| compound | case | functional | remark | result |
|---|---|---|---|---|
| reaction Hf(N(CH3)2)4(NH2)* → Hf(N(CH3)2)3(NH2)* + N(CH3)2* on Hf/N-terminated HfN(100) | - | RPBE//rev-vdW-DF2 | this method puts whole depositions too far uphill | surface reaction energy ΔE, each adsorbate in its own cell -0.89 eV |
| reaction Ti(N(CH3)2)2Cl2* → Ti(CH3NCH2)(N(CH3)2)Cl2* + H* on Si/Ti-terminated Ti5Si3(0001) | - | RPBE//rev-vdW-DF2 | this method puts whole depositions too far uphill; the program warned about an electronic state | surface reaction energy ΔE, each adsorbate in its own cell -0.89 eV |
| *RhCl(CO) → *Rh(CO) + *Cl over Rh(100) | - | r2SCAN+rVV10//rev-vdW-DF2 | this method puts whole depositions too far uphill | surface reaction energy ΔE, each adsorbate in its own cell -0.12 eV |
| reaction Ir(acac)(CO)2* + O* → Ir(acac)(CO)* + CO2* on Ir(100) | acac: acetylacetonate | r2SCAN+rVV10//rev-vdW-DF2 | this method puts whole depositions too far uphill | surface reaction energy ΔE, each adsorbate in its own cell -0.02 eV |
| CuCl(110) | ligand transfer Cl* + Hacnac → acnac* + HCl (acnac = 4-iminopent-2-en-2-olate), which hands acnac to a top Cu atom (originally bonded to 3 Cl), 1.60 nm² cell | RPBE//r2SCAN+rVV10 | not checked against measurements; the product has a lower form; the whole slab distorted, so it may not be the real surface | energy change of reaction, separated reactants to products after desorption 1.73 eV |
| amorphous SiO2 with 4.1×10¹⁴ OH/cm² | reaction O-H* + O-Fe(C5H5)* → (O)2Fe* + CpH (later ligand exchange; following O-H* + FeCp2 → O-Fe(C5H5)* + CpH; the grafted Fe is bonded to one O and one OH of the surface), surface cell area 1.45 nm² | r2SCAN+rVV10 | not checked against measurements; may be largely strain; one patch of a glass that a learned potential made | energy of reaction to the separated products 1.36 eV |
| CO2* → CO* + O* on Ni/Si-terminated NiSi(111) with 8.6 CO/nm² preadsorbed | 1.16 nm² surface supercell | r2SCAN+rVV10//rev-vdW-DF2 | not checked against measurements; the layer rearranges into a higher form than its reference, and a lower one may exist; the surface itself rearranges | surface reaction energy ΔE, each adsorbate in its own cell -0.41 eV |
| (100) facet of LiF | ligand transfer F* + Ga(CH3)3 → CH3* + GaF(CH3)2, which hands CH3 to a top Li atom (originally bonded to 5 F), surface unit cell of 1.18 nm² | RPBE//r2SCAN+rVV10 | not checked against measurements; the ligand ends on another atom | energy change of reaction, separated reactants to products after desorption 2.26 eV |